Simulation summary

We ran B3LYP-D4/C-PCM on the first transition state encountered when aqueous F⁻ breaks the W-O bond of WO2(OH)-OWO2OH (a cluster representing WO3) (3 further explicit waters, etchant at 1 mol/L, a path on which the metal first binds the new group; at this point: W-F forms) and found that its distance between the central W and the leaving O is 1.844 Å, its unsigned wavenumber of the imaginary mode is 106 cm-1, its forming W–F bond distance is 2.900 Å and its angle between the incoming and leaving groups at the reaction center is 79 degrees.